Calculated properties

When gaseous SiMe2(NCO) (name: (isocyanato)dimethylsilicon) is calculated with G0W0@ωB97X-D3(BJ)//ωB97X-D3(BJ) (remark: not checked against measurements), the vertical ionization energy from occupied level 7 (counted from the HOMO, degenerate levels as one) is 14.0 eV, the vertical ionization energy from occupied level 8 (counted from the HOMO, degenerate levels as one) is 14.4 eV, the vertical ionization energy from occupied level 9 (counted from the HOMO, degenerate levels as one) is 14.9 eV, the vertical ionization energy from occupied level 10 (counted from the HOMO, degenerate levels as one) is 15.1 eV, the vertical ionization energy from occupied level 11 (counted from the HOMO, degenerate levels as one) is 15.8 eV and the vertical ionization energy from occupied level 12 (counted from the HOMO, degenerate levels as one) is 17.1 eV.